DFT results

r²SCAN+U gives tetragonal strontium chromite [No. 123] a best other order less best altermagnet of -26 meV per magnetic atom.